Computed values

a-Ga-Zn-O (cation ratio Ga:Zn = 5:1), O atom (bonded to 1 Ga and 2 Zn at 1.89 to 1.95 Å), sample 3, generated by quenching, no defect introduced by r2SCAN (remark: such values missed their lab check; a learned potential made the glass) → oxygen-17 quadrupolar coupling C_Q 3.34 MHz, quadrupolar asymmetry parameter ηQ 0.73